Computed values

[EAM (force field)] CuPd3Fe(001) [Cmcm, orthorhombic], film thickness 5.8 Å: γ_surf = 1.66 J/m²
[r²SCAN] Ni3Ru5(11-20) [P3m1, trigonal], film thickness 4.0 Å (remark: doubtful): vacuum work function = 4.25 eV
[mBEEF] Ta3AsP2 [P-6m2, hexagonal] (remark: doubtful: it includes the strain energy of another functional's geometry): ΔHf = -0.76 eV atom⁻¹
[r²SCAN] NbKO3 [Amm2, orthorhombic], neutral Nb-on-K antisite, 30-atom supercell, elemental reference states: defect formation energy = 3.40 eV
[DFT-LDA] InAl3PAsSb2 [Amm2, orthorhombic]: computed energy band gap = 0.31 eV
[GGA-PBEsol] LaCo2GeN [Cmcm]: bulk modulus = 158 GPa
[GGA-PBEsol] Cd5Se2Te3 [Imm2]: ΔHf = -0.45 eV atom⁻¹
[PET-OMat-S (machine-learned potential)] Au2Cu3In [P-62m]: cell volume per atom = 15.8 A^3/atom
[r²SCAN] ZnBa2S3 [Pnma, orthorhombic], neutral S-site vacancy (site 2 of 3), 48-atom supercell, elemental reference states: defect formation energy = 3.99 eV
[vdW-DF3-opt2] GaNi2S3(010) [Cc, monoclinic], film thickness 16.2 Å: electronic density of states near the Fermi level (within about 0.2 eV) = 0.771 states/eV per atom
[HSE] Zr2N(001) [I4_1/amd, tetragonal], film thickness 11.9 Å: electronic density of states near the Fermi level (within about 0.2 eV) = 0.372 states/eV per atom
[PBEsol+DMFT] orthorhombic InS [Pnnm], Nb substituting for In, 1 in 16: max. long-lived d moment (PM state) = 1.023 μB, largest instantaneous d-shell magnetic moment = 1.888 μB
[GGA-PBEsol] Y2ZnIn [Fm-3m], (110) surface, 10.3 Å film: γ_surf = 1.13 J/m²
[GGA-PBEsol] AlCu2Ba, film, in (10-10) orientation,, approximately 7 Å thick, indexed in the ordered unit cell, with Ag on the outermost Cu sites: vacuum work function = 3.22 eV
[GGA-PBEsol] KInSe [Cmcm], (100) surface, 12.1 Å film (remark: doubtful): vacuum work function = 3.01 eV
[HSE] ZnMg3Ca [P2_1/m, monoclinic] (remark: doubtful: it includes the strain energy of another functional's geometry): ΔHf = -0.10 eV atom⁻¹
[r²SCAN] AlTlAg2S4 [I-4, tetragonal]: computed energy band gap = 0.88 eV
[r²SCAN] AlCo2Ta [Fm-3m, cubic], vanadium substituting for Co, 1-in-16 replacement: electronic density of states near the Fermi level (within about 0.4 eV) = 0.221 states/eV per atom, degree of spin polarisation around EF = 71.21 %, M_tot per cell = 18 μB, maximum site-projected spin moment = 1.788 μB
[DFT-LDA] CoTeS2 [R-3m, rhombohedral] (remark: doubtful: it includes the strain energy of another functional's geometry): ΔHf = -0.44 eV atom⁻¹
[r²SCAN] Pt2Ge [I4/mmm, tetragonal], neutral Ge-site vacancy, 24-atom supercell: electronic density of states near the Fermi level (within about 0.4 eV) = 0.341 states/eV per atom
[HSE] Al5Ni2CoRu2 [P4mm, tetragonal]: electronic density of states near the Fermi level (within about 0.2 eV) = 0.232 states/eV per atom
[GGA-PBEsol] Hg2CdMgTe4 [P4mm, tetragonal]: cell volume per atom = 27.2 A^3/atom
[HSE] Sc4CS3 [I4/mmm, tetragonal], Se substituting for S (site 2 of 2), 1-in-12 replacement: electronic density of states near the Fermi level (within about 0.4 eV) = 0.289 states/eV per atom
[DFT-LDA] Hg5S2Te3 [I-4m2, tetragonal]: cell volume per atom = 30.0 A^3/atom
[MACE-MPA-0 (machine-learned potential)] Y3SbO7 [Cmcm, orthorhombic], Ge substituting for Sb, 1-in-4 replacement: substitution energy E_sub = 0.12 eV
[GGA-PBEsol] ZrCoSi [Pnma], Al substituting for Si, 1 in 8: substitution energy E_sub = 1.44 eV
[MS-PBEl] AlFe6Si5(001) [Immm, orthorhombic], film thickness 5.8 Å: electronic density of states near the Fermi level (within about 0.2 eV) = 0.519 states/eV per atom, degree of spin polarisation around EF = 3.63 %, maximum site-projected spin moment = 1.588 μB
[r²SCAN+rVV10+SOC] PbThRb2S4 [P2/m, monoclinic], Sr substituting for Pb, 1-in-4 replacement: substitution energy E_sub = -3.86 eV
[HSE] RbO8(100) [C2/m, monoclinic], film thickness 7.0 Å: computed energy band gap = 0.00 eV
[r²SCAN] Mo3TaGe4Si4 [Pm, monoclinic], neutral Si-site vacancy (next to 3 Ge, 3 Mo, 2 Si and 2 Ta), 24-atom supercell, elemental reference states: defect formation energy = 3.85 eV
[DFT-LDA] IrTi(010) [Cmcm, orthorhombic], film thickness 12.2 Å (remark: doubtful: it includes the strain energy of another functional's geometry): γ_surf = 2.91 J/m²
[HSE] GaInTe3 [Cc, monoclinic]: shortest interatomic distance = 2.568 Å